First-principles data

NbAsP [C2/m], neutral arsenic-on-niobium antisite, 36-atom cell, from the pure elements by PBEsol => formation enthalpy 3.86 eV
SnSi3 [Pmma], neutral Sn vacancy, 32-atom cell by PBEsol (remark: doubtful) => density of electronic states g(E) within roughly 0.4 eV on either side of the Fermi level 0.154 states/eV per atom
SnGeSi2O8 [P-1] by WC (remark: doubtful: it includes the strain energy of another functional's geometry) => alloy formation enthalpy from the P21/c parent compounds GeSiO4 and SnSiO4 18.40 meV atom⁻¹
Li8PNH2 [I-4] by PBEsol => D_calc 1.207 g/cm3, mean nearest-neighbour distance 1.964 Å, unit-cell edge length a 5.087 Å, length of lattice vector c 10.90 Å, mean separation ⟨d⟩ between nitrogen and its 8 closest neighbors 2.092 Å, mean separation ⟨d⟩ between phosphorus and its 8 closest neighbors 2.402 Å
Ga2Al3P3As2 [Cm], neutral arsenic-on-gallium antisite (next to 2 As and 2 P), 30-atom cell, from the pure elements by revPBE+D3(BJ) (remark: doubtful: it includes the strain energy of another functional's geometry) => formation enthalpy 2.23 eV
titanium tungsten carbide TiWC2 [R-3m], (11-20) surface plane, 4.5 Å film by PET-OMat-S (machine-learned potential) => specific surface energy 2.82 J/m^2
cesium rubidium chloride CsRbCl2 [P4/mmm], substitutional selenium impurity at the chlorine site, 1 in 16 by PW91 => total spin magnetic moment of the cell 1 μ_B, maximum spin magnetic moment on a single atom 0.782 μ_B
SnGeS2Se2 [Pm], nanosheet, 1 layer by MACE-MPA-0+D3(BJ) (machine-learned potential) => E_f -0.25 eV per atom
SrPdPt4 [P-6m2] by MACE-MPA-0 (machine-learned potential) => K0 148 GPa
(1 1 0)-oriented W surface, 4.5 Å film by PET-MAD-S 1.6 (machine-learned potential) => specific surface energy 3.47 J/m^2 [measured: W (Im-3m): mean surface energy 2.9 J/m² (crystal-vapor)]
SrCdSnH2 [P3m1], (11-20) surface, 11.9 Å film by RPBE => electron affinity χ 3.44 eV
intermetallic Mn2Fe3, slab cut parallel to the (100) plane, about 10 Å thick ({211} on the underlying cubic axes), with Cr for the outermost Mn by PBE (remark: doubtful) => density of electronic states g(E) within roughly 0.2 eV on either side of the Fermi level 1.545 states/eV per atom
HfSnSSe3 [P3m1], neutral selenium-on-tin antisite, 24-atom cell by r²SCAN+D3(BJ) => average outward displacement of the defect's nearest neighbors -0.010 Å, largest atomic shift in the host crystal 0.049 Å
Sb4SeTe5, neutral antimony vacancy (next to 1 Se and 5 Te) in a sheet, 20-atom cell by PBEsol => thickness between the outermost atoms 7.395 Å, average outward displacement of the defect's nearest neighbors -0.051 Å, largest atomic shift in the host crystal 1.377 Å
barium aluminum silicide BaAl2Si2 [Pnma] by revPBE => density of electronic states g(E) within roughly 0.4 eV on either side of the Fermi level 0.127 states/eV per atom
Ga2AlN3 [Immm] by PET-OMat-S (machine-learned potential) => E_f -0.43 eV per atom
ferroelectric LiNbO3, neutral niobium-on-lithium antisite, 40-atom cell by PBE => average outward displacement of the defect's nearest neighbors -0.001 Å, largest atomic shift in the host crystal 0.158 Å
B2PN [P-4m2], substitutional selenium impurity at the phosphorus site, 1 in 8 by r2SCAN => unit-cell edge length a 2.929 Å, length of lattice vector c 4.116 Å, mean distance between the dopant and its 4 nearest neighbours 1.999 Å, ΔV_atom/V_atom 1.388 %
Sn3SiGe8 [P31m] by MACE-MPA-0 (machine-learned potential) => isotropic shear modulus μ (Hill approximation) 31.25 GPa, VRH Young's modulus 80.31 GPa, maximum zone-centre vibrational frequency of the computational cell 307.1 cm-1, alloy formation enthalpy from the P3m1 parent compounds SnGe3 and SnSi3 2.014 meV atom⁻¹, isotropic Poisson ratio (VRH) 0.285, hardness (Vickers, empirical estimate) 4.719 GPa
lithium silver telluride LiAgTe [F-43m], (1 1 0) surface plane, 4.6 Å film by HSE06@PBE => computed E_gap 2.25 eV
intermetallic LiRuGa2, slab cut parallel to the (110) plane, about 11 Å thick, with Si for the outermost Ga by PBE => computed E_gap 0.00 eV
Al2PAs [P-4m2], (100) surface, 6.0 Å film by HSE06 => computed E_gap 0.97 eV
(0 0 1)-oriented intermetallic W2Mo surface [Fmmm], 6.7 Å film by PW91+SOC => density of electronic states g(E) within roughly 0.2 eV on either side of the Fermi level 0.930 states/eV per atom
K4HfZrF12 [C2] by SevenNet-l3i5 (machine-learned potential) => isotropic shear modulus μ (Hill approximation) 17.15 GPa, VRH Young's modulus 45.06 GPa, maximum zone-centre vibrational frequency of the computational cell 523.2 cm-1, alloy formation enthalpy from the C2/c parent compounds K2HfF6 and K2ZrF6 -0.035 meV atom⁻¹, isotropic Poisson ratio (VRH) 0.314, speed of sound (longitudinal, polycrystalline) 3.978 km/s